[r2SCAN molecular dynamics] (111)-oriented copper with 4.6 × 10¹⁴ iodine atoms/cm² added to its bare surface, recoil ejection of CuI from the surface, kick along the outward normal to the group CuI as a whole with ligands that it shared with its neighbours, which has 9 Cu-Cu and 2 I-Cu bonds to the surface and whose Cu lies 2.22 Å below the highest atom, 0.66 nm² cell at 0 K, one trajectory after a recoil of 6.109 eV: Δz of CuI at 22.85 fs = 0.560 Å, Δz of CuI at 46 fs = 1.09 Å, Δz of CuI at 65.97 fs = 1.51 Å, Δz of CuI at 91.13 fs = 2.00 Å, Δz of CuI at 124.14 fs = 2.58 Å, Δz of CuI at 150.96 fs = 3.01 Å